Neutral V_Sc (site 2 of 2) in Sc₂S₃ [No. 15] (in the scandium-rich limit, using a cell of 30 atoms) was studied in HSE (remark: doubtful: it includes the strain energy of another functional's geometry), where its formation enthalpy equals 9.80 eV.

NiAs-type ScTe [No. 194] was studied in WC, where its DOS within ~0.2 eV of EF equals 0.802 states/eV per atom and its mean Fermi speed equals 3.405 10⁵ m/s.

Within HSE, VNbO4 [C2/m] is found to have a calculated electronic band gap of 2.67 eV.

Ir₂Pd₂CoNi₃Si₄ [No. 42] was studied in r²SCAN+rVV10, where its calculated electronic band gap equals 0.00 eV.

A 2D slab of Hf₃SnSe₈ [No. 10] (1L) was studied in HISS, where its calculated electronic band gap equals 0.92 eV.

Within GGA-PBEsol, Mn_Nb (6-fold site) in Nb₃Si₂ [No. 127] (1 in every 18 substituted) is found to have a ΔE_sub of 1.41 eV.

Pb substituting for In in La3InO6 [Cmc21] (1 in 4) was studied in HSE, where its ΔE_sub equals 2.31 eV.

Na₂ZrGe₂SO₆ [No. 2] (dopant pair: middle) was studied in r²SCAN+D3(BJ), where its E(pair) − E(isolated defects) equals -0.686 eV.

A sheet of Sc2BiSbTe6 [Pm] (2 layers) was studied in DFT-LDA (remark: doubtful), where its EA equals 5.81 eV.

MnCoGe [No. 189] was studied in MACE-MPA-0 (machine-learned potential), where its second-order elastic constant C44 equals 82.47 GPa, its Poisson's ratio from the Hill-averaged bulk and shear moduli equals 0.330, its polycrystalline longitudinal elastic wave velocity vl equals 5.226 km s⁻¹, its polycrystalline transverse sound velocity equals 2.633 km s⁻¹ and its elastic-constant Debye temperature TD equals 372.9 K.

Within r²SCAN, HfZrNiSi3 [Pm] is found to have a cell length a of 3.752 angstrom, a b lattice parameter of 3.654 angstrom, a lattice parameter c of 7.272 angstrom, a mass per unit volume of 7.118 g/cm^3, a mean nearest-neighbour distance of 2.594 angstrom and an average distance from Hf to its 10 nearest neighbors of 2.734 angstrom.

K₂ScTlI₆ [No. 146] was studied in HSE, where its cell length a equals 8.541 angstrom and its lattice parameter c equals 21.90 angstrom.

Within HSE, Fe_Cu (site 3 of 3) in Mg₃IrCu₂ [No. 164] (1 in every 12 substituted) is found to have a spin polarisation in the vicinity of the Fermi level of -2.94 %, a net spin magnetisation per cell of 3.403 μ_B and a maximum site-projected spin moment of 3.309 μ_B.

The (110) surface of MnRhTe [F-43m] (8.6 Å film) was studied in PBEsol+DMFT, where its calculated electronic band gap equals 0.00 eV.

The (001) surface of LaCoBC [P4/nmm] (7.7 Å film) was studied in r²SCAN (remark: doubtful), where its WF equals 2.60 eV.

MnSnSb₂O₈ [No. 65] was studied in AM05 (remark: not the ground state), where its DOS within ~0.4 eV of EF equals 0.168 states/eV per atom, its spin polarisation in the vicinity of the Fermi level equals 80.66 % and its maximum site-projected spin moment equals 4.245 μ_B.